Computed values

A Fe-for-Ge substitution (Fe_{Ge}) (3-fold site) in Ge2N4Zr in R3m, no. 160 (1 out of 8) was studied in DFT-LDA (remark: doubtful: it includes the strain energy of another functional's geometry), where its substitution energy E_sub equals 1.5 eV. Within AM05, an In-for-Al substitution (In_{Al}) in Al2GaMgZn in I4mm, no. 107 (1 out of 10) (remark: doubtful: it includes the strain energy of another functional's geometry) is found to have a substitution energy E_sub of 0.4 eV. Within r2SCAN+SOC, a Sb-for-Sn substitution (Sb_{Sn}) (4-fold site) in Ir2MgSn2 in P2/c, no. 13 (1 out of 12) is found to have a substitution energy E_sub of 0.2 eV. Within r2SCAN-L, a Mn-for-Ti substitution (Mn_{Ti}) (site 2 of 2) in C4GaTi8 in C2/m, no. 12 (1 out of 16) (remark: doubtful: it includes the strain energy of another functional's geometry) is found to have a substitution energy E_sub of 1.6 eV. A vanadium-for-Nb substitution in niobium diboride in P-3m1, no. 164 (1 out of 18) was studied in DFT-LDA (remark: doubtful: it includes the strain energy of another functional's geometry), where its substitution energy E_sub equals 0.2 eV. Ga substituting for Zn (site 2 of 3) in ScHf2Zn9 in C2/m (1 in 27) was studied in HSE, where its substitution energy E_sub equals -0.2 eV. Within vdW-DF-C09, a S-for-B substitution (S_{B}) in B2Ir3Y in P6/mmm, no. 191 (1 out of 12) (remark: doubtful: it includes the strain energy of another functional's geometry) is found to have a substitution energy E_sub of 1.1 eV. An Al-for-Sn substitution (Al_{Sn}) (site 2 of 4) in Au6CuInSn8 in P-3m1, no. 164 (1 out of 24) was studied in BEEF-vdW, where its substitution energy E_sub equals 0.0 eV. Be substituting for Al in Ta3Al2C in P4132 (1 in 8) was studied in DFT-LDA (remark: doubtful: it includes the strain energy of another functional's geometry), where its substitution energy E_sub equals 0.5 eV. A Nb-for-Os substitution (Nb_{Os}) in Br3ClOs in Cc, no. 9 (1 out of 6) was studied in MACE-MPA-0 (machine-learned potential) (remark: doubtful: it includes the strain energy of another functional's geometry), where its substitution energy E_sub equals -3.8 eV. Within HSE, a Mg-for-In substitution (Mg_{In}) (site 2 of 4) in AlGaIn4Sb6 in Pmm2, no. 25 (1 out of 8) (remark: doubtful) is found to have a substitution energy E_sub of -0.6 eV. Within PBEsol+D3(BJ), Pb substituting for Ga (site 1 of 2) in In3Ga2AlN6 in R3 (1 in 4) (remark: doubtful: it includes the strain energy of another functional's geometry) is found to have a substitution energy E_sub of 2.7 eV. Within HSE, an Y-for-Pd substitution (Y_{Pd}) in InPd in Pm-3m, no. 221 (1 out of 16) is found to have a substitution energy E_sub of 1.5 eV. Within r2SCAN+D3(BJ), a Cl-for-Se substitution (Cl_{Se}) in AlCdInSe4 in I-4, no. 82 (1 out of 20) (remark: doubtful: it includes the strain energy of another functional's geometry) is found to have a substitution energy E_sub of 0.4 eV. A Se-for-I substitution (Se_{I}) (site 2 of 3) in I7Ta3Te in P63mc, no. 186 (1 out of 28) was studied in MACE-MPA-0+D3(BJ) (machine-learned potential), where its substitution energy E_sub equals -0.1 eV. Within GGA-PBEsol, a Ba-for-Sr substitution (Ba_{Sr}) (16-fold site) in P2Pd5Sr2 in P4/mmm, no. 123 (1 out of 8) is found to have a substitution energy E_sub of 0.6 eV. Within r²SCAN, a Ru-for-Cu substitution (Ru_{Cu}) in stannite copper cadmium tin selenide in I-42m, no. 121 (1 out of 8) (remark: doubtful) is found to have a substitution energy E_sub of 2.2 eV. A Te-for-As substitution (Te_{As}) (site 2 of 2) in As5In8N3 in I-4m2, no. 119 (1 out of 10) was studied in r2SCAN+SOC (remark: doubtful: it includes the strain energy of another functional's geometry), where its substitution energy E_sub equals 0.0 eV. A Ba-for-Sr substitution (Ba_{Sr}) in Ca2NSrZn in Pmmm, no. 47 (1 out of 6) was studied in GGA-PBEsol, where its substitution energy E_sub equals 0.3 eV. Within PET-OMat-S (machine-learned potential), a Sn-for-Si substitution (Sn_{Si}) in HfPtSi in Pnma, no. 62 (1 out of 8) is found to have a substitution energy E_sub of 1.8 eV. An I-for-Te substitution (I_{Te}) in Bi4Pt3Te2 in P31m, no. 157 (1 out of 6) was studied in GGA-PBEsol, where its substitution energy E_sub equals 0.2 eV. A B-for-Si substitution (B_{Si}) (site 3 of 4) in Ge5Si2 in Cm, no. 8 (1 out of 12) was studied in r²SCAN (remark: doubtful), where its substitution energy E_sub equals 1.0 eV. A substitutional Zn atom (Zn_{Al}) (site 1 of 2) in aluminum in P4132, no. 213 (1 out of 40) was studied in r2SCAN-L (remark: doubtful: it includes the strain energy of another functional's geometry), where its substitution energy E_sub equals 0.2 eV. Within GGA-PBEsol, a Mo-for-Ti substitution (Mo_{Ti}) in CrTi2Zn in P4/mmm, no. 123 (1 out of 16) is found to have a substitution energy E_sub of 0.3 eV. Within r²SCAN, Te substituting for As (site 1 of 4) in CdAl4As4Se in R3m (1 in 16) is found to have a substitution energy E_sub of 1.2 eV. Pd substituting for Cu in MgCu2GeTe4 in I-42m (1 in 8) was studied in HSE (remark: doubtful: it includes the strain energy of another functional's geometry), where its substitution energy E_sub equals 0.5 eV. Within PET-MAD-S 1.6 (machine-learned potential), P substituting for S (site 2 of 3) in TaSnS3Se in P3m1 (1 in 12) (remark: doubtful: it includes the strain energy of another functional's geometry) is found to have a substitution energy E_sub of 2.2 eV. Within GGA-PBEsol, an Au-for-Ni substitution (Au_{Ni}) (site 4 of 4) in Ni9SbSn2 in P4/mmm, no. 123 (1 out of 36) is found to have a substitution energy E_sub of 0.9 eV. A Te-for-As substitution (Te_{As}) in AsCo3O8 in R-3m, no. 166 (1 out of 4) was studied in OFR2 (remark: doubtful: it includes the strain energy of another functional's geometry), where its substitution energy E_sub equals 0.6 eV. Within r²SCAN, a Ga-for-Zn substitution (Ga_{Zn}) (4-fold site) in CrF5SZn in P1, no. 1 (1 out of 4) is found to have a substitution energy E_sub of -0.9 eV. A C-for-N substitution (C_{N}) (4-fold site) in LaN2OTa in P21/m, no. 11 (1 out of 12) was studied in r²SCAN, where its substitution energy E_sub equals 4.1 eV. Within GGA-PBEsol, a Ca-for-Sn substitution (Ca_{Sn}) in zeta′-Au5Sn (1 out of 4) (remark: doubtful) is found to have a substitution energy E_sub of -1.6 eV.